DFT results

In6Sn8S19 (space group P1); r²SCAN; m<sub>e</sub>* 0.80 m_e
C4H6N6O (space group Cc); r2SCAN+rVV10; m<sub>e</sub>* 8.70 m_e
ordered Ba<sub>0.25</sub>Sr<sub>0.75</sub>CoO<sub>3</sub> (space group P1); r2SCAN+U; m<sub>e</sub>* 22.00 m_e
NdSmBr3 (space group C2/m); r2SCAN+rVV10; m<sub>e</sub>* 1.60 m_e
Rb3NpPu3S8 (space group R-3m); r2SCAN+rVV10; m<sub>e</sub>* 3.60 m_e
KCmSiS4 (space group P21); r2SCAN+rVV10; m<sub>e</sub>* 18.00 m_e
Ba4PbTi3O12 (space group Im-3m); r²SCAN; m<sub>e</sub>* 0.39 m_e
barium silver sulfide Ba<sub>2</sub>Ag<sub>2</sub>S<sub>3</sub> (space group C2/m); r2SCAN+rVV10; m<sub>e</sub>* 0.38 m_e